First-principles data

Crystal  Case  Theory  Remark  Result
bare Pt(111) facet  reaction WF5* → WF4* + F* (further dissociation; following WF6 → WF5* + F*; the grafted W is bonded to one Pt of the surface), 1.07 nm² cell  RPBE//r2SCAN+rVV10  not checked against measurements; its electronic state is in doubt  energy of the products relative to the reactants 0.99 eV
elementary step NH2* + * → NH* + H* on Rh(100)  -  r2SCAN+rVV10//rev-vdW-DF2  not checked against measurements  ΔE_r (each adsorbed species calculated separately) -0.25 eV
hydroxylated bixbyite Y2O3(111) surface with a bridging OH density of 3.1 nm⁻²  reaction OH* + CF3COOH → O2CCF3* + H2O (surface group's replacement), 1.94 nm² cell  ωB97M-V//r2SCAN+rVV10  not checked against measurements  reaction energy with both reactants and products at infinite separation -1.26 eV
the reaction NH3* + F* → NH2* + HF* on Si/Ti-terminated Ti5Si3(0001)  -  r2SCAN+rVV10//rev-vdW-DF2  not checked against measurements; run without spin, with rev-vdW-DF2's change with spin added; the program warned about an electronic state  ΔE_r (each adsorbed species calculated separately) 1.86 eV
reaction TaH(NH3)Cp2* → TaH(NH2)Cp2* + H* on N-terminated ε-TaN(10-11)  -  rev-vdW-DF2  this method puts whole depositions too far uphill; an adsorbate's ring lies on the surface, and has nearly left its metal  ΔE_r (each adsorbed species calculated separately) -1.52 eV
SiHBr3(ads) → SiHBr2(ads) + Br(ads) on tetragonal MoSi2(110) (Mo/Si termination)  -  rev-vdW-DF2  not checked against measurements  ΔE_r (each adsorbed species calculated separately) -0.41 eV
bare monoclinic HfO2(-111)  reaction SiCl3* → SiCl2* + Cl* (further dissociation; following Si2Cl6 → SiCl3* + SiCl3*; the grafted Si is bonded to one O of the surface; SiCl3 = trichlorosilyl), 1.31 nm² cell  RPBE//r2SCAN+rVV10  not checked against measurements  energy of the products relative to the reactants 0.51 eV; ΔE_r to the product at the lowest-energy site found 0.26 eV
bare In0.5Ga0.5As(110)  etch step *Ga + *AsH2 + HCl(g) → *Ga-Cl + AsH3(g) (HCl turning AsH2 into AsH3, with its Cl going to Ga; once the site has reacted with 2 HCl), 1.46 nm² cell  r2SCAN+rVV10  not checked against measurements; other bonds change too; the alloy is an ordered stand-in  reaction energy from separated reactants to separated products at the most favorable site found -0.78 eV
reaction Al(dmap)Cl* → AlCl* + dmap* on Al-terminated NiAl(100)  dmap: 1-dimethylamino-2-propoxide  RPBE//rev-vdW-DF2  this method puts whole depositions too far uphill  ΔE_r (each adsorbed species calculated separately) -0.35 eV
formation of NO* and N* from N2O* on the Ir(111) slab with EtCp preadsorbed at a surface density of 1.9 nm⁻²  1.61 nm² cell  r2SCAN+rVV10//rev-vdW-DF2  not checked against measurements; the layer rearranges into a lower form than its reference  ΔE_r (each adsorbed species calculated separately) -1.07 eV
amorphous As2Se3  reaction As-Se + H2 → As-H + H-Se of one molecule with one As-Se bond, at one 2.42 Å bond picked as typical, with the attacked As bonded to 3 Se, and the leaving Se to 2 As at an angle of 91° to the bond  r2SCAN on r2SCAN+rVV10 geometries  the same calculation in r2SCAN+rVV10 missed its lab check on reaction energies; a learned potential made the glass; the attacked bond doesn't fully break  reaction energy relative to the gas-phase molecule and the pristine glass (negative = exothermic) 1.13 eV
reaction Hf(N(CH3)2)3(NH2)(Cp)* → Hf(N(CH3)2)3(Cp)* + NH2* on Hf/N-terminated HfN(100)  -  optB88-vdW//rev-vdW-DF2  this method puts whole depositions too far uphill  ΔE_r (each adsorbed species calculated separately) 0.64 eV